crystal, symmetry, system, theory, remark, result
orthorhombic BCuSe2, "Pna2_1, orthorhombic", "Cr at the Cu position (Cr_Cu), at the chemical potential limit most favorable to the defect", r2SCAN with HSE06 band edges, further charges may be stable, formation energy E_f of the defect with charge +2 for a Fermi level at the top of the valence band 2.33 eV; formation energy E_f of the defect with charge +1 for a Fermi level at the top of the valence band 1.68 eV; formation energy E_f of the defect with charge 0 for a Fermi level at the top of the valence band 2.35 eV
orthorhombic CaN6, "Fddd, orthorhombic", H interstitial (H_i), r2SCAN with HSE06 band edges, -, ZPL (e⁻ capture at q = +1) 2.65 eV; lattice relaxation energy for electron capture by the +1 charge state 1.95 eV
langasite-type Ga5La3O14Sn(10-10), -, "terminated by Ga over O, from the bulk band edges", HSE06 hybrid DFT, -, IP 8.76 eV
xenotime O4PTm(1 0 1), -, terminated by Tm over 2 O, r2SCAN meta-GGA, -, Δz of surface Tm (positive away from the slab center) -0.30 Å